RbSH in R3m
functional: r2SCAN+rVV10 shifted to the HSE06 gap
refractive index at long wavelengths: 1.69
electronic permittivity: 2.85
refractive index at 589 nm: 1.72
birefringence at long wavelengths: 0.001
birefringence at 589 nm: 0.010
Abbe number: 27

Li3Tb3ZrS8 in R-3m
functional: r2SCAN shifted to the HSE06 gap
refractive index at long wavelengths: 2.41
electronic permittivity: 5.79
refractive index at 589 nm: 2.57
birefringence at long wavelengths: 0.152
birefringence at 589 nm: 0.196
onset of direct absorption at 1 per μm: 2.84 eV

NaZn2AlSe4 in I-42m
functional: r2SCAN+rVV10 shifted to the HSE06 gap
refractive index at long wavelengths: 2.30
electronic permittivity: 5.28
refractive index at 589 nm: 2.43
birefringence at long wavelengths: 0.021
birefringence at 589 nm: 0.013
onset of direct absorption at 1 per μm: 2.84 eV

BaCu2F8 in I422
functional: r2SCAN shifted to the HSE06 gap
refractive index at long wavelengths: 1.57
electronic permittivity: 2.47
refractive index at 589 nm: 1.60
birefringence at long wavelengths: 0.130
birefringence at 589 nm: 0.145
Abbe number: 25

C15H26Br2N2Zn in P1
functional: r2SCAN+rVV10 shifted to the HSE06 gap
refractive index at long wavelengths: 1.67
electronic permittivity: 2.79
refractive index at 589 nm: 1.69
birefringence at long wavelengths: 0.033
birefringence at 589 nm: 0.036
Abbe number: 54

CsBiHgBr6 in P312
functional: r2SCAN shifted to the HSE06 gap with spin–orbit coupling
refractive index at long wavelengths: 1.98
electronic permittivity: 3.91
refractive index at 589 nm: 2.08
birefringence at long wavelengths: 0.024
birefringence at 589 nm: 0.038
Abbe number: 11

Na3Y3PaS8 in R-3m
functional: r2SCAN shifted to the HSE06 gap
refractive index at long wavelengths: 2.16
electronic permittivity: 4.68
refractive index at 589 nm: 2.18
birefringence at long wavelengths: 0.155
birefringence at 589 nm: 0.121
onset of direct absorption at 1 per μm: 1.86 eV

ordered Sr1.5Ca0.5NCl in Cm
functional: r2SCAN shifted to the HSE06 gap
refractive index at long wavelengths: 2.05
electronic permittivity: 4.19
refractive index at 589 nm: 2.15
birefringence at long wavelengths: 0.007
birefringence at 589 nm: 0.004
Abbe number: 13

SmOI in P4/nmm
functional: r2SCAN+rVV10 shifted to the HSE06 gap
refractive index at long wavelengths: 2.13
electronic permittivity: 4.54
refractive index at 589 nm: 2.19
birefringence at long wavelengths: 0.112
birefringence at 589 nm: 0.125
Abbe number: 26

C13H11Cl2CuN3OS in P-1
functional: r2SCAN+rVV10 shifted to the HSE06 gap
refractive index at long wavelengths: 1.86
electronic permittivity: 3.46
refractive index at 589 nm: 1.95
birefringence at long wavelengths: 0.286
birefringence at 589 nm: 0.329
onset of direct absorption at 1 per μm: 2.43 eV

KLi2SbS4 in I-42m
functional: r2SCAN shifted to the HSE06 gap
refractive index at long wavelengths: 2.09
electronic permittivity: 4.37
refractive index at 589 nm: 2.18
birefringence at long wavelengths: 0.035
birefringence at 589 nm: 0.043
Abbe number: 15

CuNi3O4 in Cmmm
functional: r2SCAN+U shifted to the HSE06 gap
refractive index at long wavelengths: 2.32
electronic permittivity: 5.36
refractive index at 589 nm: 2.46
birefringence at long wavelengths: 0.193
birefringence at 589 nm: 0.253
onset of direct absorption at 1 per μm: 3.05 eV